Calculated properties

crystal & method & remark & formation energy, ΔE$_{form}$, using solid Rh, CH$_{4}$ gas and H$_{2}$ gas as references [eV] \\
\hline
Rh(cyclo[CCHCHCHCH]) adsorbed on Al/Rh-terminated RhAl(110) & RPBE//rev-vdW-DF2 & the same calculation in rev-vdW-DF2 missed its lab check & 7.50 \\